Computed values

RPBE gives a regular Si-N bond near the interface of nitrided SiO2 on Si(001) (1.5 Å into the amorphous SiO2 from interface 1, total charge 0, reaction: Si-N + H2O → Si-OH + H-N) (remark: one path at one site in one model; not checked against measurements) an initial-state energy relative to the isolated neutral site and gas-phase H₂O of 1.23 eV, a transition-state energy relative to the isolated neutral site and gas-phase H₂O of 2.39 eV and a ΔE_FS vs. neutral site + H₂O(g) of 1.52 eV.